When the Si dangling bond with one back bond each to Ge, O and Si near the SiO2/Si0.5Ge0.5(001) interface (Si0.5Ge0.5 strained to Si) (0.7 Å into the Si0.5Ge0.5 from interface 2, total charge +1, reaction: Si-H → bare Si + H in a nearby bond) is calculated with HSE06 hybrid DFT (remark: one path at one site in one model; this method missed its lab check), the energy of the transition state relative to the neutral passivated site alone and a hole at the valence edge of Si0.5Ge0.5 is 2.66 eV.